DFT results

1. rhombohedral Bi2 Ge1 I2 Sb2 (R-3m, No. 166), (0001) in-plane biaxial strain of -2.4%: rev-vdW-DF2 (remark: doubtful: the gap is so narrow that the bands may be inverted) hole effective mass (harmonic mean over directions) 0.054 mₑ
2. rocksalt CuO: DFT-PBEsol ρ_calc 7.247 g/cm^3, mean nearest-neighbor separation 2.089 Å, length of lattice vector a 4.178 Å, average of the 6 shortest interatomic distances from the Cu site 2.089 Å; vs experiment: CuO (C2/c): density 6.45 g/cm³ (298 K)
3. monoclinic S2 Se1 Sn4 Te1 (Pm, No. 6), (100) in-plane biaxial strain of +0.5%: PBE0@PBE computed smallest direct gap 1.798 eV
4. hexagonal Hf5CuSn3 intermetallic (P6_3/mcm, No. 193): DFT-PBEsol V/N 19.9 Å³/atom